Computed values

| Crystal | Case | Theory | Remark | Core-level W 4f7/2 binding energy (from the Fermi level, calibrated to one measured line) [eV] | Core-level W 4f7/2 binding-energy shift (relative to the substrate's own line) [eV] |
|---|---|---|---|---|---|
| clean (110) surface of tungsten | surface W atom (bonded to 10 W, and to O and Ru of the adsorbate; 0.1 Å above the adsorbate-free surface's top heavy atom; one of 2 alike) beside reacted RuO4 (split into Ru (on W) and 4 × O (on W)), areal coverage of 0.88 per square nanometer | RPBE ΔSCF on r²SCAN+rVV10 geometries | its lab check passed, but had no case like this; other products may be lower | 31.45 | 0.06 |